DFT results

1. CaMoF6 [Fm-3m, no. 225]: r²SCAN total magnetic moment per atom 0.25 μ_B/atom
2. RuCoNi2 [Imm2], +1.5% uniaxial strain along [001]: OFR2 total magnetic moment per atom 0.89 μ_B/atom
3. defect chalcopyrite manganese gallium selenide, spins up-up-down-down: HSE total magnetic moment per atom 0.00 μ_B/atom
4. UCo2Ge2 [I4/mmm, no. 139], +1.6% biaxial strain in the (001) plane: HSE total magnetic moment per atom 1.13 μ_B/atom
5. CoPt2Zn [P4mm, no. 99]: GGA-PBEsol total magnetic moment per atom 0.46 μ_B/atom
6. CuCo2Sn2 [Pmma, no. 51], +0.8% biaxial strain in the (100) plane: GGA-PBEsol total magnetic moment per atom 0.11 μ_B/atom
7. HfTa2TiO8 [P2/m, no. 10]: r²SCAN total magnetic moment per atom 0.16 μ_B/atom
8. NiAgB2Br8 [P-3m1, no. 164]: r²SCAN total magnetic moment per atom 0.08 μ_B/atom
9. Co4Ni [Immm, no. 71], -2% biaxial strain in the (100) plane: vdW-DF-cx total magnetic moment per atom 1.37 μ_B/atom
10. Sc2CoVO6 [R3]: GGA-PBEsol total magnetic moment per atom 0.20 μ_B/atom
11. CaMn2P2 [I4/mmm, no. 139], spins ferromagnetic: DFT-LDA total magnetic moment per atom 0.35 μ_B/atom
12. Hf3Mn4Al [R-3m]: r²SCAN total magnetic moment per atom 0.92 μ_B/atom
13. KCdCrBr6 [P312, no. 149], +0.5% biaxial strain in the (0001) plane: HSE total magnetic moment per atom 0.33 μ_B/atom
14. PdNi2Al [P4/mmm]: v2-sregTM total magnetic moment per atom 0.19 μ_B/atom
15. Co2Pt3Pd2 [C2/m, no. 12], spins alternating (010) planes: TM total magnetic moment per atom 0.00 μ_B/atom
16. Ti2VIr2CoAl2 [I222]: r²SCAN total magnetic moment per atom 0.50 μ_B/atom